Computed values

A random solid solution of Y0.75Bi0.25VO4 in I4_1/amd, #141 was studied in r2SCAN, where its mixing energy equals 2.2 meV atom⁻¹, its interaction parameter of mixing Ω_mix equals 0.069 eV per shared site, its crystallographic density Dx equals 4.77 g/cc and its excess volume relative to Vegard's law equals 0.0 %.
Within r2SCAN, a random solid solution of MgGe0.375Si0.625As2 in I-42d, #122 is found to have a mixing energy of 0.5 meV atom⁻¹, an interaction parameter of mixing Ω_mix of 0.009 eV per shared site, a crystallographic density Dx of 3.81 g/cc and an excess volume relative to Vegard's law of 0.0 %.